Calculated properties

Q: What does HSE06 give for h-BN [P63/mmc]?
A: The calculated Eg is 5.53 eV.
In experiments on it, the band gap is 5.97 eV (h-BN, approximate).

Task: estimate the r²SCAN result for Ga2 Ru1 [Fddd, #70] (pressure: 9 GPa).
Answer: atomic volume 13.4 Å³ per atom